{"compound": "amorphous Al2O3 with 7.2 OH per nm²", "system": "reaction O-H* + MoCl5 → O-MoCl4* + HCl at a full inhibitor layer of 1,2,4-triazole (bound by triazole + OH* → C2H2N3* + H2O; 2.7 per nm²), less one molecule per cell,, 1.11 nm² cell, gas at 10 Pa", "method": "transition-state theory on rev-vdW-DF2//r2SCAN+rVV10", "remark": "not checked against measurements; one patch of a glass that a learned potential made; the slab has a lower form; with estimated vibrations", "Arrhenius activation energy referenced to the adsorbed state at 400 °C [eV]": 0.55, "log10(k/s⁻¹) from the adsorbed state at 400 °C": 9.1, "log10(k_−1/s⁻¹) for the reverse step at 400 °C": 8.0, "log10 of the fraction of impinging molecules that react at 400 °C": 0.0}